trigonal Co$_8$NiAg (space group P3m1, trigonal), Pt incorporated on the Co sublattice (site 5 of 8), 12.5% Pt-doped; r2SCAN+rVV10; density of electronic states g(E) within roughly 0.4 eV on either side of the Fermi level: 0.745 states/eV per atom; spin polarisation of the electronic states near the Fermi level: -62.89 %; net spin magnetization integrated over the cell: 13.86 Bohr magnetons; highest spin magnetic moment among all atomic sites: 2.075 Bohr magnetons
LaCoSb2 (space group P4/nmm), (101) surface, 11.9 Å film; HSE06 (remark: doubtful); work function: 4.2 eV
tetragonal GeSi$_4$C$_4$Sn (space group I$\bar{4}$, tetragonal), neutral Si vacancy, 40-atom cell, chemical potentials of the pure elements; SevenNet-0 (machine-learned potential); defect formation energy: 1.4 eV
SrNi2Ga2, (001) film, about 9 Å thick (on the ordered crystal's own axes), with Rh for the outermost Ni; SG4; work function: 3.5 eV
TiAlTa2C4 (space group P2/m), neutral Ta vacancy (site 2 of 2), 32-atom cell, from the pure elements; r2SCAN; defect formation energy: 7.0 eV
hexagonal V$_5$P$_3$ (space group P6$_3$/mcm, hexagonal), neutral vanadium vacancy (8-fold site), 32-site supercell, μ_P at the P-rich limit; r2SCAN+D3(BJ); defect formation energy: -0.1 eV
V8Ir (space group I4/mmm), (100) surface, 17.8 Å film; PBEsol; work function: 4.1 eV
rhombohedral SnGe$_2$Si$_3$N$_8$ (space group R3m, rhombohedral), neutral N vacancy (next to 3 Si and 1 Sn), 28-atom cell, chemical potentials of the pure elements; LDA (remark: doubtful: it includes the strain energy of another functional's geometry); defect formation energy: 3.5 eV